Formula; System; Theory; Remark; Result
BHCl2 adsorbed on Cu(111); -; RPBE//rev-vdW-DF2; the same calculation in rev-vdW-DF2 missed its lab check; "adsorption energy (negative values indicate binding) 0.27 eV; ΔE_form with HCl, BH3 and H2 gases as the energy reference -1.35 eV"
amorphous In-Zn mixed oxide with a molar In-to-Zn ratio of 1:5; "In atom (neighbours O at 2.09, 2.10, 2.14, 2.20 and 2.57 Å; nearest metal Zn at 2.95 Å; 2.24 Å from the defect) at an O vacancy (charge +1; the missing O was bonded to 3 In; nearest metals In at 2.0 Å, In at 2.0 Å, In at 2.2 Å, Zn at 3.2 Å and Zn at 3.2 Å)"; HSE06 on r²SCAN geometries; "not checked against measurements; a learned potential made the glass; it may ionize in a larger cell; this method's Ga and In couplings were 30 to 70% too small in two measured radicals; the isotropic part lacks core polarization; this form is never the stable one in HSE06"; "¹¹⁵In hyperfine tensor average (A_xx + A_yy + A_zz)/3 478 MHz; principal ¹¹⁵In hyperfine coupling constant of least magnitude 444 MHz; intermediate-magnitude principal value of the ¹¹⁵In hyperfine tensor 450 MHz; principal value of A(¹¹⁵In) with the largest magnitude 540 MHz"
8-cation-layer α-Al2O3(11-20) slab (corundum, R-3c) in vacuum; indexed on a 4.8 × 4.8 × 13.0 Å cell, bare; r²SCAN+rVV10; "not checked against measurements; the k-mesh can miss a band edge"; electron affinity from the bulk CBM, averaged over both surfaces 1.63 eV
gas-phase reaction WO2Cl2 + SiH4 → WO2HCl + SiH3Cl; -; transition-state theory on r²SCAN-D4//PBE0-D3(BJ); not checked against measurements; "log10 of the effective first-order rate constant in s⁻¹ for 100 Pa of coreactant at 200 °C -8.6; log10 of the effective first-order rate constant in s⁻¹ for 100 Pa of coreactant at 300 °C -6.6; log10 of the effective first-order rate constant in s⁻¹ for 100 Pa of coreactant at 400 °C -5.2"